monoclinic Ti₂Rh₃Zn₂ (space group C2/m) | r2SCAN | mean Bader basin volume V_Bader of Ti: 9.3 Å3 | mean Bader basin volume V_Bader of Rh: 18.6 Å3 | mean Bader basin volume V_Bader of Zn: 13.3 Å3